{"compound": "gas-phase reaction PtMe2(PMe3)2 → PtMe(PMe3)2 + Me", "method": "r2SCAN-D4//PBE0-D3(BJ)", "remark": "not checked against measurements", "bond-breaking enthalpy at 298 K [kJ mol⁻¹]": 258.4}
{"compound": "the gas-phase reaction In(SiH3)Cl2 → InCl2 + SiH3", "method": "r2SCAN-D4//PBE0-D3(BJ)", "remark": "not checked against measurements", "bond-breaking enthalpy at 298 K [kJ mol⁻¹]": 237.1}
{"compound": "gas-phase reaction SbI → Sb + I", "method": "ωB97M-V//PBE0-D3(BJ)", "bond-breaking enthalpy at 298 K [kJ mol⁻¹]": 192.7, "free energy change ΔG for the reaction at 298 K, 1 bar [kJ mol⁻¹]": 165, "free energy change ΔG for the reaction at 500 K, 1 bar [kJ mol⁻¹]": 146, "free energy change ΔG for the reaction at 700 K, 1 bar [kJ mol⁻¹]": 128}
{"compound": "the gas-phase reaction YCl3(CO) → YCl3 + CO", "method": "ωB97M(2)//PBE0-D3(BJ)", "remark": "not checked against measurements", "bond-breaking enthalpy at 298 K [kJ mol⁻¹]": 59.9}